## NiPt5Co2 (space group I4/mmm)
PET-OMat-S (machine-learned potential) results
bulk modulus: 204 GPa

## Lu10CuAu (space group I4/mmm)
PBEsol results
bulk modulus: 52 GPa